Q: What does r2SCAN+rVV10 give for LaAu4 intermetallic (I4/mmm)?
A: The ΔHf is -0.61 eV atom⁻¹.

Q: What does r2SCAN+D4 give for Nb2CSe2 (P-3m1)?
A: The ΔHf is -0.93 eV atom⁻¹.

Task: estimate the r2SCAN+rVV10 result for rhombohedral Cr2S3.
Answer: ΔHf -1.06 eV atom⁻¹
In the lab, Cr2S3 (phase not stated) shows a formation enthalpy of -432.3 kJ/mol (298.15 K).

Task: estimate the r2SCAN+rVV10 result for ordered ZnGe0.5Si0.5N2 (Pc).
Answer: ΔHf -0.71 eV atom⁻¹

Task: estimate the r2SCAN+rVV10 result for SbAsO4 (P2_1/m).
Answer: ΔHf -1.41 eV atom⁻¹

Q: What does r²SCAN give for ZnVO2(PO4) (P1)?
A: The ΔHf is -2.29 eV atom⁻¹.

Q: What does r²SCAN give for Th2SiAs3 (P-4m2)?
A: The ΔHf is -1.02 eV atom⁻¹.

Task: estimate the r2SCAN+U result for the nickel cobalt manganese oxide Ni2CoMnO6 (R3).
Answer: ΔHf -1.34 eV atom⁻¹

Task: estimate the r2SCAN+rVV10 result for the thallium chromium tin selenide TlCrSn2Se6 (P-31m).
Answer: ΔHf -0.55 eV atom⁻¹

Task: estimate the r²SCAN result for C15 ScAl2 (Fd-3m).
Answer: ΔHf -0.53 eV atom⁻¹
When it is measured, the formation enthalpy is -141.6 kJ/mol, or -0.4892 eV/atom (reaction calorimetry).

Q: What does r2SCAN+rVV10 give for Cs2GeCl4 (Cmcm) (no spin)?
A: The ΔHf is -1.80 eV atom⁻¹.

Q: What does r²SCAN give for the radium tin phosphide RaSn2P2 (I4_1/amd)?
A: The ΔHf is -0.48 eV atom⁻¹.

Task: estimate the r2SCAN+rVV10 result for Ag2GaBSe4 (Pc).
Answer: ΔHf -0.32 eV atom⁻¹

Task: estimate the r2SCAN+rVV10 result for the calcium uranium nitride Ca3UN4 (Cmmm).
Answer: ΔHf -1.54 eV atom⁻¹

Q: What does r2SCAN+rVV10 give for ScAsPo (P4/nmm)?
A: The ΔHf is -0.94 eV atom⁻¹.

Q: What does r2SCAN+rVV10 give for P4O7S (Cm)?
A: The ΔHf is -1.68 eV atom⁻¹.

Q: What does r²SCAN give for RbLiBr2 (Cmc21)?
A: The ΔHf is -1.87 eV atom⁻¹.

Q: What does HSE06 give for NaHF2 (Pnnm)?
A: The ΔHf is -2.33 eV atom⁻¹.
In experiments on NaHF2 (R-3m), the formation enthalpy is -915.1 kJ/mol (298 K).

Task: estimate the r²SCAN result for the strontium zinc germanide SrZn2Ge2 (I4/mmm).
Answer: ΔHf -0.42 eV atom⁻¹

Q: What does r²SCAN give for the ruthenium tantalum silicide Ru2TaSi (Fm-3m)?
A: The ΔHf is -0.53 eV atom⁻¹.

Task: estimate the r²SCAN result for the strontium technetium phosphide SrTc2P2 (I4/mmm).
Answer: ΔHf -0.84 eV atom⁻¹

Q: What does PBEsol give for the magnesium silver germanide MgAgGe (P4/nmm)?
A: The ΔHf is -0.14 eV atom⁻¹.

Q: What does r²SCAN give for ordered Ba0.5Sr0.5GeO3 (C2/c)?
A: The ΔHf is -2.47 eV atom⁻¹.

Q: What does r²SCAN give for Li2CdGeO4 (I-42m)?
A: The ΔHf is -1.93 eV atom⁻¹.

Q: What does r2SCAN+rVV10 give for the gadolinium tin sulfide Gd2SnS5 (Pbam)?
A: The ΔHf is -1.70 eV atom⁻¹.

Q: What does r²SCAN give for delafossite CuTaN2 (R-3m)?
A: The ΔHf is -0.70 eV atom⁻¹.

Q: What does rev-vdW-DF2 give for RbGeCl3 (P2_1/m)?
A: The ΔHf is -1.48 eV atom⁻¹.

Q: What does r²SCAN give for PbBeB2O5 (P2_1/c)?
A: The ΔHf is -2.44 eV atom⁻¹.

Q: What does r²SCAN give for Ca3Mg3Pd2Pt (P-62m)?
A: The ΔHf is -0.68 eV atom⁻¹.

Task: estimate the r²SCAN result for InF (Pbcm).
Answer: ΔHf -1.84 eV atom⁻¹

Q: What does r2SCAN+rVV10 give for elpasolite Cs2NaInF6?
A: The ΔHf is -3.07 eV atom⁻¹.

Q: What does r²SCAN give for AcBiSb2O8 (C2)?
A: The ΔHf is -2.00 eV atom⁻¹.